Simulation summary

| Crystal | System | Functional | Effective coordination number of N | d_mean(N), bond length [Å] |
|---|---|---|---|---|
| wurtzite GaN co-doped with Zn (25% of cation sites) and Hf (25% of cation sites) | 0 GPa, Ga24Zn12Hf12N48 quasirandom supercell, single configuration | r2SCAN+rVV10 | 3.9 | 1.996 |
| wurtzite Al0.75Sc0.25N containing 8.33 at.% yttrium relative to total cations | 0 GPa, Al32Sc12Y4N48 quasirandom supercell, single configuration | r2SCAN+rVV10 | 3.7 | 1.951 |
| Y-doped zinc-blende Al0.83Sc0.17N (8.33% of cations replaced) | 0 GPa, Al36Sc8Y4N48 quasirandom supercell, single configuration | r2SCAN+rVV10 | 3.8 | 1.938 |
| wurtzite AlN co-doped with B (12.5% of cation sites) and La (12.5% of cation sites) | 0 GPa, Al36B6La6N48 quasirandom supercell, single configuration | r2SCAN+rVV10 | 2.8 | 1.781 |
| Y-doped zinc-blende Al0.67Sc0.33N (8.33% of cations replaced) | 0 GPa, Al28Sc16Y4N48 quasirandom supercell, single configuration | r2SCAN+rVV10 | 3.7 | 1.973 |
| wurtzite Al0.75Sc0.25N with B on 4.17% of the cation sites | stress-free, one quasi-random Al34Sc12B2N48 cell | r2SCAN+rVV10 | 3.7 | 1.907 |
| (Li, Zr)-codoped GaN in the rocksalt structure (2.08% and 4.17% of cation sites, respectively) | 0 GPa, Ga45Zr2LiN48 quasirandom supercell, single configuration | r2SCAN+rVV10 | 5.9 | 2.113 |
| wurtzite Al0.67Sc0.33N with Ga on 8.33% of the cation sites | (0001) film at -1% biaxial strain, one quasi-random Al28Sc16Ga4N48 cell | r2SCAN+rVV10 | 3.8 | 1.944 |
| wurtzite AlN with Sr on 12.5% of the cation sites and Ti on 12.5% of the cation sites | stress-free, one quasi-random Al36Sr6Ti6N48 cell | r2SCAN+rVV10 | 3.5 | 1.911 |
| (Zn, Ti)-codoped GaN in the rocksalt structure (8.33% and 8.33% of cation sites, respectively) | 0 GPa, Ga40Zn4Ti4N48 quasirandom supercell, single configuration | r2SCAN+rVV10 | 5.9 | 2.108 |
| rock salt Al0.67Sc0.33N with Ca on 12.5% of the cation sites and compensating vacancies on 4.17% of the N sites | stress-free, one quasi-random Al26Sc16Ca6N46 cell | r2SCAN+rVV10 | 5.0 | 2.093 |
| layered hexagonal phase of AlN containing magnesium at 25% and tantalum at 12.5% of the cation sites, constrained to stay flat | in-plane lattice fixed to that of wurtzite (0001) at -2% biaxial strain, one Al30Mg12Ta6N48 special quasirandom structure | r2SCAN+rVV10 | 3.5 | 1.848 |
| wurtzite GaN with Mg on 16.7% of the cation sites and Si on 16.7% of the cation sites | stress-free, one quasi-random Ga32Mg8Si8N48 cell | r2SCAN+rVV10 | 3.7 | 1.904 |
| wurtzite Al0.75Sc0.25N with Y on 16.7% of the cation sites | (0001) film at -3% biaxial strain, one quasi-random Al28Sc12Y8N48 cell | r2SCAN+rVV10 | 3.6 | 1.951 |
| zinc and vanadium co-doped zinc blende AlN, 33.3 at.% Zn and 16.7 at.% V on the cation sublattice | 0 GPa, Al24Zn16V8N48 quasirandom supercell, single configuration | r2SCAN+rVV10 | 3.6 | 1.895 |
| NaCl-type Al0.83Sc0.17N with Lu substituting 8.33% of the cations | 0 GPa, Al36Sc8Lu4N48 quasirandom supercell, single configuration | r2SCAN+rVV10 | 5.8 | 2.085 |